compound  system  method  remark  result
α-cristobalite SiO<sub>2</sub>(101) with 4.9 single Si-OH groups per nm²  reaction O-AlEt2* + NH3 → O-AlEt(NH2)* + C2H6 (co-reactant's ligand exchange; following O-H* + AlEt3 → O-AlEt2* + C2H6; the grafted Al is bonded to one O and one OH of the surface), A = 1.63 nm² per surface cell  ωB97M-V//r2SCAN+rVV10  not checked against measurements  adsorption energy before reaction (negative if bound) -1.00 eV; reaction energy (from the separated reactants to the separated products) -0.47 eV; reaction energy (from the separated reactants to the separated products, at the best site found) -1.22 eV; reaction energy (from the separated reactants to the adsorbed products, before desorption) -0.81 eV; desorption energy of the gaseous product 0.34 eV
β-Si3N4(0001) with 6.0 NH2 and 6.0 NH per nm²  etch step ClF3(g) → ClF2 (near the surface, with no covalent bond to it) + F (held as an anion, near the surface but with no covalent bond to it), with none of the surface's bonds parted (the first reaction of ClF3 near the Si-N back bond (to *NH) of (*N)2(*NH)SiF), 1.50 nm² cell  HSE06-D3(BJ)//r2SCAN+rVV10  not checked against measurements  adsorption energy before reaction (negative if bound) -0.43 eV
H-covered Si(100)-(2×1) at 1 ML (one H per dimer atom)  reaction Si-H* + SiMe3Cl → Si-Cl* + SiHMe3 (ligand's swap with surface hydrogen), A = 1.18 nm² per surface cell  RPBE//r2SCAN+rVV10  not checked against measurements  adsorption energy before reaction (negative if bound) 0.29 eV; reaction energy (from the separated reactants to the separated products) 0.23 eV; reaction energy (from the separated reactants to the adsorbed products, before desorption) 0.45 eV; desorption energy of the gaseous product -0.22 eV
α-AlF3(01-12) at its sixfold site  ligand transfer F* + Al(CH3)3 → CH3* + AlF(CH3)2, which hands CH3 to a top Al atom (originally bonded to 6 F), 1.92 nm² cell  ωB97M-V//r2SCAN+rVV10  not checked against measurements  adsorption energy before reaction (negative if bound) -1.86 eV; reaction energy (from the separated reactants to the separated products) -0.06 eV; reaction energy (from the separated reactants to the adsorbed products, before desorption) -2.01 eV; desorption energy of the gaseous product 1.95 eV